DFT results

* wurtzite gallium nitride in P6₃mc, Fᵢ–Mn_{Ga}, charge -1, spin 2, about Cs symmetry, nucleus: N with 1 Mn at 1.95 Å and 3 Ga at 1.95 to 1.96 Å, 1.95 Å from the atom with the most spin: HSE isotropic ¹⁴N hyperfine coupling a -3.35 MHz, axial ¹⁴N hyperfine coupling b (A∥ = a + 2b) -0.73 MHz, quadrupole coupling eQVzz/h of ¹⁴N -0.32 MHz, field-gradient asymmetry η 0.26, net spin on the atom (in its Voronoi cell) -0.014 electrons, net s spin on the atom (in its PAW sphere) -0.005 electrons
* wurtzite aluminum nitride, Re_{Al} center, charge -1, spin 5/2, about C3v symmetry, nucleus: N with 3 Al at 1.84 to 1.85 Å and 1 Re at 2.15 Å, 2.15 Å from the atom with the most spin, mean of 3 alike: PBEsol on HSE06 geometries isotropic ¹⁴N hyperfine coupling a 1.91 MHz, axial ¹⁴N hyperfine coupling b (A∥ = a + 2b) -0.16 MHz, quadrupole coupling eQVzz/h of ¹⁴N 0.73 MHz, net spin on the atom (in its Voronoi cell) 0.232 electrons
* BN in F-43m, Fe on B's site, charge 0, spin 5/2, about Td symmetry, nucleus: N with 4 B at 1.54 to 1.57 Å, 3.98 Å from the atom with the most spin, mean of 12 alike: DD-PBE0 on HSE06 geometries isotropic ¹⁴N hyperfine coupling a 0.82 MHz, axial ¹⁴N hyperfine coupling b (A∥ = a + 2b) 0.21 MHz, quadrupole coupling eQVzz/h of ¹⁴N -0.34 MHz, net spin on the atom (in its Voronoi cell) 0.011 electrons